Simulation summary

Task: estimate the HSE06 result for orthorhombic Ca2GeS4 (space group Ama2, no. 40).
Answer: computed energy gap 3.62 eV

Q: What does r2SCAN shifted to the HSE06 gap give for hexagonal Li3Sr2C6O6N6F (space group P6_3/m, no. 176)?
A: The direct absorption onset at α = 1 μm⁻¹ is 5.60 eV, the computed energy difference ΔE (absorption onset minus band gap) is 0.14 eV, the direct absorption onset at α = 10 μm⁻¹ is 6.13 eV, the absorption coefficient at 589 nm from direct transitions is 0.00 per μm and the theoretical maximum power conversion efficiency of a 0.5 μm thick solar cell from direct absorption is 0.0 %.

Task: estimate the r2SCAN result for tetragonal Ba2MgAg4Al3 (space group P-4m2, no. 115).
Answer: Mg quadrupolar coupling magnitude 8.03 MHz and frequency of the uppermost Mg NQR line 2.41 MHz

Task: estimate the r2SCAN+rVV10 result for monoclinic GeSi2As3 (space group C2/m, no. 12).
Answer: occupation n_4p per As atom 3.4 and As 4p-band center vs. VBM (occupied states) -3.32 eV